DFT results

- In2Al3PAs4 (I-4m2), at 2 GPa: CAM-B3LYP calculated smallest direct gap 4.490 eV
- tetragonal MgCsRbBrCl₃ (I4mm): DFT-PBEsol calculated smallest direct gap 4.646 eV
- tetragonal barium molybdate (I4₁/a), constrained to the PbMoO₄ lattice: DD-RSH-CAM calculated smallest direct gap 7.222 eV; vs observed: unstrained BaMoO4 (scheelite, I41/a): optical gap 4.3 eV (powder, solid-state synthesis at 900 C, crystallite size 154 nm, UV-Vis absorption)
- rhombohedral zinc silicon nitride (R3m), external pressure of 20 GPa: vdW-DF2 calculated smallest direct gap 1.679 eV
- tetragonal InBN₂ (P4̄m2), external pressure of 4.5 GPa: WC calculated smallest direct gap 0.832 eV
- ferroelectric orthorhombic hafnium oxide: DFT-HSE06 calculated smallest direct gap 6.300 eV; vs observed: HfO2 (phase not stated): smallest direct gap 5.9 eV
- tetragonal ordered BeCd₀.₅Hg₀.₅Te₂ (I4̄): DFT-r2SCAN calculated smallest direct gap 1.554 eV
- cubic BiAuCaSr (F4̄3m): DFT-PBEsol calculated smallest direct gap 0.248 eV